## Si(111) with one F on each top Si atom, etch step (*Si)2SiF2 + Br(g) → (*Si)SiBrF2 + *Si• (Br• breaking the Si-Si back bond; once the site has reacted with 1 F2), 1.15 nm² cell
r2SCAN+rVV10 results
remark: this method missed its lab check on barriers; an adsorbed atom starts beneath the surface; no saddle was found; semilocal DFT tends to lower or remove radicals' barriers; the barrier from the intact adsorbed state is unknown; the path was followed in a higher electronic state
activation energy from the initial state: 0.00 eV